{"compound": "amorphous Ga-Zn mixed oxide with a molar Ga-to-Zn ratio of 1:2", "system": "Zn atom (bonded to 4 O; 3.87 Å from the defect) at interstitial H (charge -1; as H on metal; nearest metals Zn at 1.6 Å, Zn at 1.7 Å, Zn at 2.9 Å, Zn at 3.1 Å and Ga at 3.2 Å)", "method": "r2SCAN", "remark": "not checked against measurements; a learned potential made the glass; usually not the lowest form at this charge; without the cell's charged background, about 0.2 eV higher per unit of positive charge; with the core hole its sign may differ", "initial-state Zn 1s binding-energy shift (relative to its element's mean in the defect-free film) [eV]": -0.17, "initial-state Zn 1s binding-energy shift (relative to the same atom without the defect) [eV]": -0.20}
{"compound": "a-InGaZnO (In:Ga:Zn = 1:1:2)", "system": "Zn atom (bonded to 4 O; 3.46 Å from the defect) at an O vacancy holding one H (charge +1; as H on metal; the missing O was bonded to 1 In, 1 Ga and 2 Zn; nearest metals Ga at 1.8 Å, Zn at 2.2 Å, In at 2.5 Å, Zn at 2.9 Å and Ga at 3.2 Å)", "method": "r2SCAN", "remark": "not checked against measurements; a learned potential made the glass; without the cell's charged background, about 0.2 eV higher per unit of positive charge; with the core hole its sign may differ", "initial-state Zn 1s binding-energy shift (relative to its element's mean in the defect-free film) [eV]": -0.39, "initial-state Zn 1s binding-energy shift (relative to the same atom without the defect) [eV]": 0.17}
{"compound": "amorphous In-Zn mixed oxide with a molar In-to-Zn ratio of 2:1", "system": "Zn atom (bonded to 3 O; to 4 O without the defect; 2.14 Å from the defect) at an O vacancy (charge +2; the missing O was bonded to 3 In and 1 Zn; nearest metals Zn at 2.1 Å, In at 2.4 Å, In at 2.5 Å, In at 3.0 Å and Zn at 3.7 Å)", "method": "r2SCAN", "remark": "not checked against measurements; a learned potential made the glass; includes a lasting rearrangement of the glass; without the cell's charged background, about 0.2 eV higher per unit of positive charge; with the core hole its sign may differ", "initial-state Zn 1s binding-energy shift (relative to its element's mean in the defect-free film) [eV]": 0.96, "initial-state Zn 1s binding-energy shift (relative to the same atom without the defect) [eV]": 0.43}
{"compound": "a-InGaZnO (In:Ga:Zn = 2:1:3)", "system": "Zn atom (bonded to 4 O; 3.94 Å from the defect) at an O vacancy (charge 0; the missing O was bonded to 1 In, 1 Ga and 2 Zn; nearest metals Zn at 1.6 Å, Zn at 1.6 Å, In at 2.0 Å, Ga at 2.3 Å and Zn at 3.3 Å)", "method": "r2SCAN", "remark": "not checked against measurements; a learned potential made the glass; with the core hole its sign may differ", "initial-state Zn 1s binding-energy shift (relative to its element's mean in the defect-free film) [eV]": -0.13, "initial-state Zn 1s binding-energy shift (relative to the same atom without the defect) [eV]": 0.10}